First-principles data

Formula	Space group	System	Theory	Remark	Result
PoY	Fm-3m	(10-10) slab, 5.1 Å slab	GGA-PBEsol	-	electron affinity 3.48 eV
GeSi2Ti2V	Cmmm	(100) slab, 10.6 Å slab	optPBE-vdW	doubtful: it includes the strain energy of another functional's geometry	surface energy 1.48 J/m2
PSc5Se4	I4/m	(100) slab, 17.0 Å slab	HSE03	doubtful: it includes the strain energy of another functional's geometry	surface energy 0.91 J/m2
AuCrPd3	C2/c	(110) slab, 8.6 Å slab	MS1	not the ground state	work function 4.75 eV
Co3Cu3Pt2	Pmmm	silver substitutional on copper (next to 6 Co, 2 Cu and 4 Pt), 1 in every 12 substituted	r²SCAN	-	density of states within about 0.4 eV of the Fermi level 0.500 states/eV per atom; spin polarisation near the Fermi level -52.50 %; net spin moment of the cell 26.98 μB; largest spin moment on one atom 2.133 μB
BaMgAsF	P4/nmm	(100) surface, 10.9 Å film	r2SCAN+SOC	doubtful: it includes the strain energy of another functional's geometry	surface energy 0.82 J/m2
Zn10STe9	Cm	I substituting for Te (site 9 of 9), 5.56% I	HSE	doubtful	net spin moment of the cell 0.000 μB; largest spin moment on one atom 0.000 μB
La4YSe5	I4/mmm	-	vdW-DF2	-	density of states within about 0.2 eV of the Fermi level 0.681 states/eV per atom
CuRu2Sc3	P4/mmm	-	HSE	-	density of states within about 0.4 eV of the Fermi level 0.411 states/eV per atom
MgMo2Si2	P4/mbm	(100) surface, 13.2 Å film	HSEsol	doubtful: it includes the strain energy of another functional's geometry	surface energy 2.98 J/m2
Ga5InMg6	C2/m	-	PET-MAD-S 1.6 (machine-learned potential)	-	lowest optical phonon at the zone centre (negative if imaginary) 52.95 cm⁻¹
AgHf	P4/nmm	(001) slab, 6.5 Å slab	GAM	-	surface energy 3.35 J/m2